r²SCAN+U+rVV10 run on Ca3MnBr8 in #166 finished: total magnetic moment per atom = 0.00 μ_B/atom
HSE06 run on (021)-oriented CdC10N2H8I2 surface in #65, terminated by 4 H, with C4I beneath, from the bulk band edges finished: valence band maximum below the vacuum level = 6.28 eV
r²SCAN with HSE06 band edges run on beta-Ca3Al2N4, Mn replacing Al (Mn_Al) finished: number of unpaired electrons in the +3 charge state = 1, number of unpaired electrons in the +2 charge state = 2, number of unpaired electrons in the +1 charge state = 3, number of unpaired electrons in the 0 charge state = 4, number of unpaired electrons in the -1 charge state = 5
r²SCAN+rVV10 run on (101)-oriented ZnSiSb2 surface in #122, terminated by a half-occupied layer of Sb, with Zn, Sb and Si beneath finished: outward displacement of the outermost Sb atoms relative to the slab centre = -0.17 Å
r²SCAN with HSE06 band edges run on brownmillerite-type Sr2In2O5, Li replacing Sr (Li_Sr), under the most favorable growth conditions for the defect (remark: further charges may be stable) finished: formation energy (charge +1, Fermi level at VBM) = 2.88 eV, formation energy (charge 0, Fermi level at VBM) = 1.94 eV, formation energy (charge -1, Fermi level at VBM) = 2.28 eV
r²SCAN with HSE06 band edges run on enargite-type copper selenophosphate, Se vacancy (V_Se), Wyckoff position 4b at (0.24, 0.66, 0.62), most favourable chemical potential limit for the defect (remark: further charges may be stable) finished: formation energy (charge 0, Fermi level at VBM) = 1.23 eV
r²SCAN+rVV10 run on Cd2ZnTe2Se in Cmc21, self-trapped electron (remark: no self-trapped carrier was found) finished: self-trapping energy EST = 0.00 eV
r²SCAN with HSE06 band edges run on MgBeSn2P4 in I-4, O on P's site, in the growth that favours it most finished: formation energy (charge +1, Fermi level at VBM) = 2.48 eV, formation energy (charge 0, Fermi level at VBM) = 3.00 eV, formation energy (charge -1, Fermi level at VBM) = 3.88 eV
DD-RSH-CAM run on Zn3P2S8 in #118, S antisite on the Zn site (S_Zn), 4h position, fractional coordinates 0, 0.5, 0.02 finished: (+/0) defect level above the top of the valence band = 0.45 eV, donor ionization energy (+/0) = 3.61 eV, acceptor ionization energy (0/-) = 1.99 eV, (0/-) defect level below the bottom of the conduction band = 2.07 eV, (-/2-) defect level above the top of the valence band = 2.25 eV, (-/2-) defect level below the bottom of the conduction band = 1.81 eV
r²SCAN with HSE06 band edges run on ordered Mg0.5Hg0.5O in #166, N replacing O (N_O) finished: (+/0) defect level above the top of the valence band = 1.13 eV, donor ionization energy (+/0) = 2.08 eV, acceptor ionization energy (0/-) = 2.40 eV, (0/-) defect level below the bottom of the conduction band = 0.81 eV
r²SCAN with HSE06 band edges run on Bi3Ga5O12 in #230, Si replacing Ga (Si_Ga), position 24d, fractional coordinates 0.38, 0, 0.25, growth limit with the lowest E_form for this defect (remark: further charges may be stable) finished: formation energy (charge +1, Fermi level at VBM) = -1.36 eV, formation energy (charge -1, Fermi level at VBM) = 7.45 eV
HSE06 run on (010)-oriented Sr2PO3N surface in #62, O-terminated, with Sr2PON beneath, from the bulk band edges finished: CBM depth below vacuum = 0.37 eV
r²SCAN+rVV10 run on (001)-oriented SrRhSb surface in #14, Rh-terminated, with Sr beneath finished: outward displacement of the outermost Rh atoms relative to the slab centre = -0.07 Å
r²SCAN+U run on iron trifluoride (FeF3) in #221, (110) surface, terminated by a half-occupied layer of FeF, with 2 F beneath finished: surface formation energy = 0.51 J m⁻²
r²SCAN run on (110)-oriented Sc2ZrO surface in #65, Zr-terminated, with Sc beneath and, on the other side, Sc-terminated, with O beneath finished: mean specific surface energy = 1.69 J m⁻², average of the principal surface stresses (mean of both faces, tension positive) = 1.1 N/m
r²SCAN with HSE06 band edges run on BaSi4O9 in P321, interstitial Si finished: acceptor ionization energy (0/-) = 4.89 eV, (0/-) defect level below the bottom of the conduction band = 1.57 eV, (-/2-) defect level above the top of the valence band = 5.31 eV, (-/2-) defect level below the bottom of the conduction band = 1.14 eV